DFT results

KCrMnO4 [Pnma] by r2SCAN -> maximum spin magnetic moment on a single atom 3.340 μB